Calculated properties

compound, symmetry, case, theory, E_surf [J/m2]
tetragonal lithium lanthanum vanadium oxide (Li2LaV2O6), P4/mmm, (001) facet, r2SCAN, 1.00